Calculated properties

r2SCAN predicts that Ga3Pd2Mg4 (C2/m) has an elastic constant (C46) of -16.8 GPa.
r2SCAN gives ScNiIr (Imma) a shear modulus of 79.9 GPa, a Young's modulus of 211 GPa, a Poisson ratio of 0.32, a density of 11 g/cm³, a hydrostatic bulk modulus of 197 GPa and a universal anisotropy index of 0.33.
r2SCAN predicts that PdIrRh6 (P4/mmm) has a wavelength (dip in reflectance) of 400 nm and a reflectance (dip in reflectance) of 74 %.
r2SCAN gives ordered Mg0.5Cd0.5S (P4/mmm) a volume of 19.1 Å³ per atom.